[WC] ordered SrBr0.75Cl1.25 (Pm) (remark: doubtful: it includes the strain energy of another functional's geometry): ΔE_mix vs. Pnma SrBr2 and Pnma SrCl2 = 8.007 meV/atom